reaction Al(CH3CH(CH2)CH3)(Cp)* → Al(Cp)* + CH3CH(CH2)CH3* on Al-terminated D023-ZrAl3(110)
functional: harmonic transition-state theory on optB88-vdW//rev-vdW-DF2
remark: the same calculation in rev-vdW-DF2 missed its lab check on barriers; no saddle, as the path falls straight to the products
log10 of the forward rate constant in s⁻¹ at 200 °C: 12.0
log10 of the forward rate constant in s⁻¹ at 300 °C: 12.1
log10 of the forward rate constant in s⁻¹ at 400 °C: 12.2
log10(k$_{rev}$/s⁻¹) at 300 °C, per site at unit coverages: 10.9

a 2-atom Ir cluster on bare Si(100), with buckled dimers (p(2×2)), lowest form found, including any reaction with the surface
functional: r2SCAN+rVV10
remark: this method missed its lab check; may include a change of the surface itself; an atom lies within the surface; it reacts with the surface, and a lower structure may well be missing
cluster binding energy per atom vs. separated adatoms on the surface (positive = bound): 0.05 eV
per-atom energy with the bulk metal as zero: 0.12 eV

the reaction chd* → cyclo[CH2CHCHCHCHCH]* + H* on Ru(0001) precovered with 2.9 CH2CHCH2 per nm², 1.02 nm² cell, chd: 1,3-cyclohexadiene
functional: harmonic transition-state theory on r2SCAN+rVV10//rev-vdW-DF2
remark: the same calculation in rev-vdW-DF2 missed its lab check on clean surfaces' barriers; may be too fast, as any rise to the separated fragments isn't counted
log10 of the forward rate constant in s⁻¹ at 200 °C: 11.9
log10 of the forward rate constant in s⁻¹ at 300 °C: 12.2
log10 of the forward rate constant in s⁻¹ at 400 °C: 12.3

gaseous Co(EtCp)(OH)⁻, anion of: (ethylcyclopentadienyl)(hydroxo)cobalt
functional: ωB97M-V//ωB97X-D3(BJ)
lowest-energy spin multiplicity: 3

Mg at the Σ3 (111)[1-10] symmetric tilt grain boundary of bcc W, replacing W at the most compressed boundary site, coverage of one solute atom per 0.70 nm²
functional: r2SCAN
remark: this method missed its lab check
ΔE$_{seg}$ (bulk W substitutional reference, negative = exothermic segregation): 0.15 eV

a-InZnO (In:Zn = 1:1), O atom (neighbours Zn at 1.95 Å (which has 4 O), In at 2.07 Å (5 O), In at 2.13 Å (5 O); 3.56 Å from the defect) at an O vacancy (charge 0; the missing O was bonded to 1 In and 3 Zn; nearest metals In at 1.5 Å, Zn at 1.9 Å, Zn at 2.2 Å, Zn at 2.9 Å and Zn at 3.3 Å), spectrum broadened by 1 eV, photon energies calibrated using the experimental ZnO peak
functional: r2SCAN with a full core hole
remark: not checked against measurements; a learned potential made the glass
O K-edge absorption cross section at the 1st of 3 peaks: 0.85 Mb
peak absorption cross section at the oxygen K edge (2nd peak out of 3): 0.68 Mb
σ$_{peak}$ (O K-edge XAS, peak 3 of 3): 0.47 Mb

bare iridium (111) substrate, band of the C-H stretch of CH bonded to two C and Pt (2 modes per cell) at the reacting site after the step Pt(MeCp)Me3 → C9H15Pt* + H* (Pt(MeCp)Me3 dissociates at a C-H bond of the ring's methyl), 1.0 nm² per periodic cell
functional: r2SCAN+rVV10
remark: such values missed their lab check in r2SCAN+rVV10; the product may have lower forms
ω$_{harm}$ (lowest mode of the band): 3201 cm^-1
maximum harmonic wavenumber among the band's modes: 3214 cm^-1

a-GaZnO (Ga:Zn = 2:1), Ga atom (bonded to 4 O; 3.06 Å from the defect) at an O vacancy (charge 0; the missing O was bonded to 2 Ga and 1 Zn; nearest metals Ga at 1.4 Å, Ga at 1.7 Å, Zn at 2.3 Å, Ga at 3.1 Å and Ga at 3.1 Å)
functional: r2SCAN
remark: such values missed their lab check; a learned potential made the glass
⁷¹Ga quadrupole coupling C_Q (eQV_zz/h): 8.2 MHz
asymmetry parameter of the nuclear quadrupole interaction: 0.71

an O vacancy near the interface of nitrided SiO2 on Si(110), 0.6 Å into the amorphous SiO2 from interface 1, at a site bonded to 2 Si, Fermi level at the VBM of Si, against O2 molecules
functional: HSE06
remark: one site in one model; not checked against measurements
formation energy, charge state 0: 4.23 eV

[Y(C$_{10}$H$_{12}$N$_{2}$O$_{8}$)(H$_{2}$O)$_{2}$]− in water, dodecahedral, singlet, ligand bound by 2 amine N and 4 carboxyl O; ligand, in any protonation state: ethylenediaminetetraacetate
functional: ωB97M-V/SMD//B3LYP-D4 with no outer waters
q$_{IAO}$(Y): 1.31 e
intrinsic atomic orbital charge on the ethylenediaminetetraacetate ligand: -2.64 e
mean IAO charge of the aqua ligands: 0.16 e
most positive IAO partial charge among the hydrogen atoms: 0.429 e

rock-salt GaN co-doped with 16.7 at.% Be and 16.7 at.% Zr (cation basis), zero pressure, one Ga$_{32}$Be$_{8}$Zr$_{8}$N$_{48}$ SQS
functional: HSE06 on r2SCAN+rVV10 geometries
remark: not checked against measurements
highest occupied level relative to that of the wurtzite phase, aligned at the anions: -0.01 eV
conduction band minimum relative to that of the wurtzite phase, anion-aligned: 0.00 eV

cubic Y$_{2}$O$_{3}$ in No. 206, interstitial antimony atom ($\mathrm{Sb_{i}}$), at the global minimum of its migration energy profile
functional: HSE06
remark: a rival form or path lies close; not checked against measurements
lowest principal value of the defect elastic dipole, q = -1, Fermi energy at the valence-band maximum (expansion positive): 13.6 eV
elastic dipole tensor, middle principal component, q = -1, E$_{F}$ at VBM, positive if the defect expands the lattice: 31.1 eV
most positive principal value of the elastic dipole tensor for charge state -1, Fermi level pinned at the VBM (positive for an expansive defect): 36.2 eV

gaseous HfMe3, name: trimethylhafnium
functional: binary-encounter-Bethe (BEB) theory on G0W0 levels//ωB97X-D3(BJ)
remark: not checked against measurements
ionization rate constant K$_{iz}$ for Maxwellian electrons at T$_{e}$ = 2 eV: 1.2e-15 m³/s
ionization rate constant K$_{iz}$ for Maxwellian electrons at T$_{e}$ = 3 eV: 6.6e-15 m³/s
ionization rate constant K$_{iz}$ for Maxwellian electrons at T$_{e}$ = 5 eV: 3.2e-14 m³/s
ionization rate constant K$_{iz}$ for Maxwellian electrons at T$_{e}$ = 10 eV: 1.4e-13 m³/s

the aqueous cleavage of the Ge-O bond of Ge(OH)3-OSiH3 (a cluster model of SiGe's oxide) by H3PO4, 4 further explicit waters, etchant at 1 mol/L, associative path
functional: ωB97M-V/SMD//B3LYP-D4
remark: this method missed its lab check
electronic part (gas phase) of the Gibbs activation barrier at 25 °C: -48.3 kJ mol⁻¹
solvation part of ΔG$_{act}$ (continuum model, T = 25 °C): 22.8 kJ mol⁻¹
ΔZPE term of the free-energy barrier ΔG‡ at 25 °C: 10.7 kJ mol⁻¹
thermal enthalpy term ΔH‡_therm of the Gibbs energy of activation at 25 °C: -4.8 kJ mol⁻¹
−TΔS‡ at 25 °C: 68.8 kJ mol⁻¹

clean m-HfO$_{2}$(001), C atom (in C3H9Si; bonded to 3 H and Si; C-Si 1.86 Å; one of 2 alike) of reacted SiHMe3 (split into C3H9Si (on Hf and O) and H (on Hf)), surface coverage 0.95 nm⁻²
functional: r2SCAN+rVV10
remark: the surface is metastable, as it has a lower form; other products may be lower
shortest C–H bond length: 1.09 Å
maximum C–H bond length: 1.10 Å
Δz above the uppermost heavy atom of the adsorbate-free surface: 2.2 Å

clean β-Ga$_{2}$O$_{3}$(010) slab, ordered monolayer of the thiol C6H6S (R-SH → RS* + H*, R = phenyl, H* on a surface anion)
functional: r2SCAN+rVV10 on rev-vdW-DF2 geometries
remark: not checked against measurements; the uncoated surface has a lower, rebuilt form; a small difference, which magnifies errors
energy change per molecule added on taking the packing density from 1.46 to 2.91 per nm² (negative if energy is released): -2.3 eV
energy change per molecule added on taking the packing density from 2.91 to 4.37 per nm² (negative if energy is released): -1.7 eV